{"compound": "CeCoCr2O8", "space_group": "Cm, #8", "method": "r2SCAN+U", "principal EFG component Vzz at the Co site [×10²¹ V/m²]": -8.90, "EFG asymmetry parameter η at the Co site": 0.08, "abs(CQ) for Co [MHz]": 90.3, "position of the highest-frequency peak in the cobalt NQR spectrum [MHz]": 19.3}
{"compound": "SrZn2Ga2", "space_group": "I4/mmm", "method": "r2SCAN", "principal EFG component Vzz at the Sr site [×10²¹ V/m²]": 2.58, "EFG asymmetry parameter η at the Sr site": 0.00, "abs(CQ) for Sr [MHz]": 19.0, "position of the highest-frequency peak in the strontium NQR spectrum [MHz]": 3.17, "principal EFG component Vzz at the Zn site [×10²¹ V/m²]": -1.47, "EFG asymmetry parameter η at the Zn site": 0.00}
{"compound": "Ag2BiGeTe4", "space_group": "I-42m, #121", "method": "r2SCAN+rVV10", "principal EFG component Vzz at the Ge site [×10²¹ V/m²]": -2.70, "EFG asymmetry parameter η at the Ge site": 0.00, "abs(CQ) for Ge [MHz]": 12.8, "position of the highest-frequency peak in the germanium NQR spectrum [MHz]": 2.14, "principal EFG component Vzz at the Te site [×10²¹ V/m²]": 42.5, "EFG asymmetry parameter η at the Te site": 0.36}
{"compound": "As2CuSe", "space_group": "P3m1, #156", "method": "r2SCAN+rVV10", "principal EFG component Vzz at the Cu site [×10²¹ V/m²]": 0.47, "EFG asymmetry parameter η at the Cu site": 0.00, "abs(CQ) for Cu [MHz]": 2.48, "position of the highest-frequency peak in the copper NQR spectrum [MHz]": 1.24, "principal EFG component Vzz at the Se site [×10²¹ V/m²]": -1.09, "EFG asymmetry parameter η at the Se site": 0.00}
{"compound": "Br4CoK", "space_group": "Fddd, #70", "method": "r2SCAN+U+rVV10", "principal EFG component Vzz at the K site [×10²¹ V/m²]": -0.74, "EFG asymmetry parameter η at the K site": 0.76, "abs(CQ) for K [MHz]": 1.08, "position of the highest-frequency peak in the potassium NQR spectrum [MHz]": 0.588, "principal EFG component Vzz at the Co site [×10²¹ V/m²]": 14.8, "EFG asymmetry parameter η at the Co site": 0.50}
{"compound": "Cu4FePt7", "space_group": "C2/m, #12", "method": "r2SCAN", "principal EFG component Vzz at the Fe site [×10²¹ V/m²]": -3.35, "EFG asymmetry parameter η at the Fe site": 0.22}
{"compound": "LaCo2GaC", "space_group": "Cmcm", "method": "r2SCAN", "principal EFG component Vzz at the La site [×10²¹ V/m²]": -10.4, "EFG asymmetry parameter η at the La site": 0.28, "abs(CQ) for La [MHz]": 51.6, "position of the highest-frequency peak in the lanthanum NQR spectrum [MHz]": 11.0, "principal EFG component Vzz at the Co site [×10²¹ V/m²]": -2.36, "EFG asymmetry parameter η at the Co site": 0.49}
{"compound": "InNZr2 MAX phase", "method": "r2SCAN", "principal EFG component Vzz at the Zr site [×10²¹ V/m²]": 3.05, "EFG asymmetry parameter η at the Zr site": 0.00, "abs(CQ) for Zr [MHz]": 13.0, "position of the highest-frequency peak in the zirconium NQR spectrum [MHz]": 3.90, "principal EFG component Vzz at the In site [×10²¹ V/m²]": -24.3, "EFG asymmetry parameter η at the In site": 0.00}
{"compound": "C3Cr2Tb2", "space_group": "C2/m, #12", "method": "r2SCAN", "principal EFG component Vzz at the Cr site [×10²¹ V/m²]": 1.15, "EFG asymmetry parameter η at the Cr site": 0.44, "abs(CQ) for Cr [MHz]": 4.18, "position of the highest-frequency peak in the chromium NQR spectrum [MHz]": 2.16}
{"compound": "PdSe4Te2", "space_group": "Cmmm, #65", "method": "r2SCAN+rVV10", "principal EFG component Vzz at the Te site [×10²¹ V/m²]": 13.2, "EFG asymmetry parameter η at the Te site": 0.65}
{"compound": "Cu5GaP", "space_group": "P4/mmm", "method": "r2SCAN", "principal EFG component Vzz at the Ga site [×10²¹ V/m²]": -4.52, "EFG asymmetry parameter η at the Ga site": 0.00, "abs(CQ) for Ga [MHz]": 18.7, "position of the highest-frequency peak in the gallium NQR spectrum [MHz]": 9.34, "principal EFG component Vzz at the P site [×10²¹ V/m²]": 6.03, "EFG asymmetry parameter η at the P site": 0.00}
{"compound": "AgGe3Y2", "space_group": "Fmmm, #69", "method": "r2SCAN", "principal EFG component Vzz at the Ag site [×10²¹ V/m²]": 2.60, "EFG asymmetry parameter η at the Ag site": 0.04}
{"compound": "Bi2Hf2Ni4Sb2Zr", "space_group": "I-42m, #121", "method": "r2SCAN", "principal EFG component Vzz at the Bi site [×10²¹ V/m²]": 21.6, "EFG asymmetry parameter η at the Bi site": 0.37, "abs(CQ) for Bi [MHz]": 220, "position of the highest-frequency peak in the bismuth NQR spectrum [MHz]": 36.3, "principal EFG component Vzz at the Sb site [×10²¹ V/m²]": -7.25, "EFG asymmetry parameter η at the Sb site": 0.06}
{"compound": "InLaTe3Zn", "space_group": "P21/m, #11", "method": "r2SCAN+rVV10", "principal EFG component Vzz at the La site [×10²¹ V/m²]": 2.88, "EFG asymmetry parameter η at the La site": 0.40, "abs(CQ) for La [MHz]": 14.3, "position of the highest-frequency peak in the lanthanum NQR spectrum [MHz]": 3.02, "principal EFG component Vzz at the Zn site [×10²¹ V/m²]": -0.55, "EFG asymmetry parameter η at the Zn site": 0.78}
{"compound": "double perovskite Ca2LuO6Ta", "method": "r2SCAN", "principal EFG component Vzz at the Ca site [×10²¹ V/m²]": -2.57, "EFG asymmetry parameter η at the Ca site": 0.44, "abs(CQ) for Ca [MHz]": 2.53, "position of the highest-frequency peak in the calcium NQR spectrum [MHz]": 0.532, "principal EFG component Vzz at the Lu site [×10²¹ V/m²]": 5.60, "EFG asymmetry parameter η at the Lu site": 0.69}
{"compound": "S6TiZr2", "space_group": "C2/m, #12", "method": "r2SCAN+rVV10", "principal EFG component Vzz at the Zr site [×10²¹ V/m²]": -1.47, "EFG asymmetry parameter η at the Zr site": 0.48, "abs(CQ) for Zr [MHz]": 6.24, "position of the highest-frequency peak in the zirconium NQR spectrum [MHz]": 1.80, "principal EFG component Vzz at the Ti site [×10²¹ V/m²]": -1.81, "EFG asymmetry parameter η at the Ti site": 0.11}